{"formula": "Al2Au4Sr3", "sg": "C2/m", "xc": "HSE06", "remark": "doubtful: it includes the strain energy of another functional's geometry", "enthalpy of formation [eV per atom]": -0.65}
{"formula": "Cu4Ti3Ge2", "sg": "P31m", "case": "neutral germanium on the copper site (Ge_Cu) (12-fold site), periodic cell with 27 atoms", "xc": "r²SCAN", "DOS within ~0.4 eV of EF [states/eV per atom]": 0.554}
{"formula": "Mo2Ag6O7F3Cl", "sg": "P3m1", "case": "neutral oxygen monovacancy (V_O) (site 1 of 3), periodic cell with 38 atoms", "xc": "GGA-PBEsol", "remark": "doubtful: the result may have an error that comes from the set-up or the analysis", "average displacement of first-nearest-neighbor atoms away from the defect site [Å]": -0.015}
{"formula": "AlGaInAs3", "sg": "P3m1", "case": "(11-20) slab, 8.2 Å slab", "xc": "PBEsol+D3(BJ)", "remark": "doubtful: it includes the strain energy of another functional's geometry", "E_surf [J/m^2]": 0.91}
{"formula": "ordered Mg0.5Hg0.5S", "sg": "Cm", "case": "gold-on-magnesium substitution (Au_Mg) (site 2 of 2), 1/8 substitution", "xc": "GAM", "net spin magnetization integrated over the cell [Bohr magnetons]": 0.999, "maximum local spin moment [Bohr magnetons]": 0.256}
{"formula": "Zn3S2Te", "sg": "Imm2", "case": "(010) slab, 11.9 Å slab", "xc": "r2SCAN+SOC", "valence band maximum below the vacuum level [eV]": 5.27}
{"formula": "CsSiP2O7F", "sg": "P21", "case": "In substituting for Si, 1 in 4", "xc": "r²SCAN", "net spin magnetization integrated over the cell [Bohr magnetons]": 1, "maximum local spin moment [Bohr magnetons]": 0.138}
{"formula": "RaPo", "sg": "Fm-3m", "xc": "PET-MAD-S 1.6 (machine-learned potential)", "enthalpy of formation [eV per atom]": -1.80}
{"formula": "Ag2In3", "sg": "C2/m", "xc": "r2SCAN+rVV10", "DOS within ~0.2 eV of EF [states/eV per atom]": 0.344}
{"formula": "Ta3Ru4Al", "sg": "R-3m", "case": "(11-20) surface, 8.7 Å film", "xc": "r²SCAN", "E_surf [J/m^2]": 2.34}
{"formula": "Mo4Zr", "case": "(100)-oriented film, ~7 Å slab cut parallel to {210} of the cubic parent structure, with W occupying the outermost Mo sites", "xc": "optPBE-vdW", "E_vac − EF [eV]": 4.62}
{"formula": "NbO (niobium monoxide)", "sg": "Pm-3m", "case": "lead-on-niobium substitution (Pb_Nb), 1/12 substitution", "xc": "PBEsol+DMFT", "max. long-lived d moment (PM state) [Bohr magnetons]": 0.122, "max. d-shell μ_inst [Bohr magnetons]": 1.594}